Computed values

crystal & symmetry & case & functional & remark & result \\
\hline
Cu₂UBa₂S₅ & C2/m, No. 12 & neutral lithium interstitial, supercell size: 30 atoms & r2SCAN & - & net spin magnetic moment per cell 7 Bohr magnetons; maximum local spin moment 2.281 Bohr magnetons \\
Ga₃Ir₃Ti₂HfCa₃ & Imm2, No. 44 & - & AM05 & doubtful: it includes the strain energy of another functional's geometry & formation energy -0.4 eV atom⁻¹ \\